Calculated properties

- Tb3AlSi3O12 (Ia-3): DFT-r2SCAN energy of formation -3.41 eV/atom
- Au4 Cs1 Zr1 (P6/mmm): DFT-r2SCAN energy of formation -0.32 eV/atom
- B2 Lu1 Os1 (Pnma): DFT-r2SCAN energy of formation -0.69 eV/atom
- Ir5 Li16 Lu6 Na9 (P4mm): DFT-r2SCAN energy of formation -0.28 eV/atom
- Bi2 Hf1 O8 W1 (C2): DFT-r2SCAN energy of formation -2.17 eV/atom
- BaHgGeS4 (Ama2): r²SCAN+rVV10 energy of formation -1.04 eV/atom
- Zr3AlC2 MAX phase: DFT-r2SCAN energy of formation -0.85 eV/atom
- Cd1 Hf2 O6 Pb1 (R3): DFT-r2SCAN energy of formation -2.74 eV/atom
- Nb2PTe2 (R-3m): r²SCAN+rVV10 energy of formation -0.74 eV/atom
- B2 Nd1 Os1 Re1 (Fdd2): DFT-r2SCAN energy of formation -0.36 eV/atom
- Bi1 In1 O4 (Cmmm): DFT-r2SCAN energy of formation -1.30 eV/atom
- SrGe3 (Pm-3m): DFT-r2SCAN energy of formation -0.08 eV/atom